crystal & space group & functional & result \\
\hline
CdZn4O5 & No. 119 & MACE-MPA-0 (machine-learned potential) & shear modulus (Hill average) 33.52 GPa; Young's modulus (Hill average) 91.79 GPa; elastic constant C11 180.3 GPa; elastic constant C12 65.15 GPa; elastic constant C13 105.2 GPa; elastic constant C33 141.3 GPa \\
TaNi5 & No. 189 & PET-OMat-S (machine-learned potential) & shear modulus (Hill average) 69.45 GPa; Young's modulus (Hill average) 187.9 GPa; elastic constant C11 306.0 GPa; elastic constant C12 194.8 GPa; elastic constant C13 136.8 GPa; elastic constant C33 364.4 GPa \\
Cd4ZnSSe4 & No. 160 & Stillinger-Weber (force field) & shear modulus (Hill average) 32.19 GPa; Young's modulus (Hill average) 81.42 GPa; elastic constant C11 107.9 GPa; elastic constant C12 37.39 GPa; elastic constant C13 31.85 GPa; elastic constant C33 101.9 GPa \\
ZnSnS2 & No. 12 & DFT-PBEsol & shear modulus (Hill average) 24.86 GPa; Young's modulus (Hill average) 65.56 GPa; Poisson's ratio (Hill average) 0.319; longitudinal speed of sound in a polycrystal 4.238 km/s; transverse speed of sound in a polycrystal 2.187 km/s; elastic Debye temperature 269.4 K \\